DFT results

In2Ca3As4 [C2/m] by DFT (r2SCAN) -> conduction-band effective mass 0.27 m0
MgGeO3 [Pbca], under biaxial strain of -1.5% in the (001) plane by DFT (r2SCAN) -> conduction-band effective mass 0.39 m0